DFT results

AgGe$_2$MgO$_6$ (C2/c, No. 15) | r²SCAN | electron effective mass along b 8.4 m_0 | electron effective mass in a direction tilted 14 degrees from the perpendicular to the ab plane 12 m_0 | m$_e$* (14° from [100]) 23 m_0
Ba$_2$HgO$_3$ (R$\bar{3}$m, No. 166) | r²SCAN | in-plane (ab) electron effective mass 0.95 m_0 | electron effective mass along c 5.6 m_0
melilite-type Be$_2$O$_7$SiY$_2$ | r²SCAN | in-plane (ab) electron effective mass 0.75 m_0 | electron effective mass along c 0.87 m_0
N$_5$Nd$_4$Pr (I4, No. 79) | r²SCAN | in-plane (ab) electron effective mass 0.079 m_0 | electron effective mass along c 1.3 m_0
K$_2$SbTe$_4$Y (P2/m, No. 10) | r²SCAN+rVV10 | electron effective mass along b 0.15 m_0 | m$_e$* (3° from [100]) 0.32 m_0 | electron effective mass in a direction tilted 3 degrees from the perpendicular to the ab plane 0.64 m_0
In$_2$MnO$_5$ (Pnma, No. 62) | r²SCAN+U | electron effective mass along b 0.34 m_0 | electron effective mass along the a axis 1.8 m_0 | electron effective mass along c 1.8 m_0
FHfKS$_2$ (P2$_1$/m, No. 11) | r²SCAN | electron effective mass along b 0.28 m_0 | electron effective mass along c 3.2 m_0
BiCsNaRb (P$\bar{3}$m1, No. 164) | r²SCAN+rVV10 | in-plane (ab) electron effective mass 0.12 m_0 | electron effective mass along c 0.18 m_0
BaLi$_2$MnO$_8$V$_2$ (P$\bar{3}$, No. 147) | r²SCAN+U | in-plane (ab) electron effective mass 7.7 m_0 | electron effective mass along c 18 m_0
C$_2$H$_4$CuN$_8$O$_2$ (P$\bar{1}$, No. 2) | r²SCAN+rVV10 | electron effective mass along b 3.5 m_0 | electron effective mass in a direction tilted 21 degrees from the perpendicular to the ab plane 3.9 m_0
cristobalite-type BPO4 (I-4) | r²SCAN | in-plane (ab) electron effective mass 0.57 m_0 | electron effective mass along c 0.57 m_0
Cl$_6$KNa$_2$Y (R3, No. 146) | r²SCAN+rVV10 | in-plane (ab) electron effective mass 10 m_0 | electron effective mass along c 15 m_0